DFT results

At the mBEEF level, La4S2TeSeH4 (C2/m, No. 12) (+0.8% biaxial strain in the (001) plane) shows a volume per atom of 20 Å³ per atom.
At the rVV10 level, Zr2TiS2Se4 (P3m1) shows a C44 of 10.90 GPa and a Poisson's ratio νH in the Hill approximation of 0.245.
According to PET-OMat-S (machine-learned potential), MgCd3S4 (P-43m) (remark: without LO-TO splitting) has a highest optical phonon frequency at Γ of 315 1/cm.
According to r²SCAN, TaNbPt2 (C2/m, No. 12) (remark: without LO-TO splitting) has a highest optical phonon frequency at Γ of 223 1/cm.
According to rMS-RPBEl, Pd3Ag2AuO6 (P2/m, No. 10) has an average DOS within approximately ±0.4 eV of the Fermi level of 0.348 states/eV per atom.
At the GGA-PBEsol level, Y4Ti4Sn3Ge (I4mm, No. 107) (remark: without LO-TO splitting) shows a highest optical phonon frequency at Γ of 243 1/cm.
At the HSE level, MgPb4Te3SSe (Cm, No. 8) shows a maximum phonon frequency at Γ (simulation cell) of 193.0 1/cm and a mixing energy relative to MgPb4S4Se and MgPb4Te4Se in the C2/m structure of 21.31 meV atom⁻¹.
According to HSE, BiAlO3 (P4mm, No. 99) (at 10 GPa) has a dilatation ΔV/V of -11.95 %.